r2SCAN gives Tl2CaHfO6 (R3) a zz component of the Ca electric-field-gradient tensor in its principal axis system of 1.14 ×10²¹ V/m², an asymmetry parameter η of the Ca EFG tensor of 0.00, an unsigned quadrupole coupling constant (QCC) of Ca of 1.13 MHz, a highest nuclear quadrupole resonance frequency of calcium of 0.242 MHz, a zz component of the Hf electric-field-gradient tensor in its principal axis system of 7.08 ×10²¹ V/m² and an asymmetry parameter η of the Hf EFG tensor of 0.00.
r2SCAN+U gives TiNb3(PO4)6 (P1) a compression modulus of 73 GPa.
HSE06 predicts that SnSbSe (R-3m) has a calculated energy band gap of 0.2 eV.
r2SCAN gives Zr2Rh3Pd3 (Pmmm) a DOS(EF) of 0.77 per eV per atom.
r2SCAN gives HgOs2F11 (C2/m) a mercury 5d occupation number per atom of 10, a centroid of the occupied Hg 5d PDOS (E_VBM = 0) of -4.89 eV, an osmium 5d occupation number per atom of 5.0, a centroid of the occupied Os 5d PDOS (E_VBM = 0) of -5.06 eV, a fluorine 2p occupation number per atom of 5.5 and a centroid of the occupied F 2p PDOS (E_VBM = 0) of -4.88 eV.
r2SCAN predicts that KCu2TaS4 (Ama2) has a potassium 3p occupation number per atom of 6.0, a centroid of the occupied K 3p PDOS (E_VBM = 0) of -14.04 eV, a copper 3d occupation number per atom of 9.7, a centroid of the occupied Cu 3d PDOS (E_VBM = 0) of -2.10 eV, a tantalum 5d occupation number per atom of 3.9 and a sulfur 3p occupation number per atom of 4.7.
r2SCAN predicts that Y3Ru2Ir (P4/mmm) has a CIELAB lightness L* of 72, an a* (CIELAB colour) of 2, a colour coordinate b* of 8 and a CIELAB chroma C* of 9.
r2SCAN predicts that Li8IrO6 (R-3) has an average partial charge on lithium by Bader partitioning of 0.88 e, an average partial charge on iridium by Bader partitioning of 1.61 e and an average partial charge on oxygen by Bader partitioning of -1.44 e.